Computed values

When tetragonal Hf3Cu2Au (P4mm, #99) is calculated with r2SCAN, the total spin magnetic moment with spin-orbit coupling is 0.36 μB per formula unit.
We ran r2SCAN on orthorhombic La2Y3Ag3 (Immm, #71) and found that its bulk modulus B_0 is 52 GPa.
We ran r2SCAN+rVV10 on K2SrGeCl6 (R3) and found that its centroid of the occupied Cl 3p PDOS (E_VBM = 0) is -2.08 eV.
We ran r2SCAN on trigonal KIn(BF4)2 (P-3, #147) and found that its avg. Bader charge (K) is 0.93 e, its avg. Bader charge (In) is 0.98 e, its avg. Bader charge (B) is 2.52 e and its avg. Bader charge (F) is -0.87 e.
We ran r2SCAN on UNp4S10 (I4/m) and found that its unsigned on-site spin magnetic moment (U, w/ SOC) is 1.60 μ_B, its unsigned on-site spin magnetic moment (Np, w/ SOC) is 2.87 μ_B and its total spin magnetic moment with spin-orbit coupling is 13.34 μB per formula unit.
When cubic RhZr6Br15 (Im-3m, #229) is calculated with r2SCAN+rVV10 shifted to the HSE06 gap, the long-wavelength limit of the optical refractive index n_∞ is 2.55, the ε_inf is 6.48, the index of refraction at 589 nm is 2.86, the absorption threshold for vertical transitions at α = 1 μm⁻¹ is 1.57 eV, the calculated absorption onset energy minus bandgap is 0.01 eV and the absorption threshold for vertical transitions at α = 10 μm⁻¹ is 1.97 eV.
We ran HSE06 on monoclinic Li3Mn2PaSe6 (C2/m, #12) and found that its calculated min. direct gap is 2.25 eV and its calculated E_g^SOC is 2.03 eV.
We ran r2SCAN+U on monoclinic CuNiCr2O8 (C2/m, #12) and found that its 3d orbital population per Cu atom (occupied states) is 9.1, its centroid of the occupied Cu 3d PDOS (E_VBM = 0) is -3.62 eV, its 3d orbital population per Ni atom (occupied states) is 8.1, its centroid of the occupied Ni 3d PDOS (E_VBM = 0) is -2.78 eV, its 3d orbital population per Cr atom (occupied states) is 3.9 and its centroid of the occupied Cr 3d PDOS (E_VBM = 0) is -4.29 eV.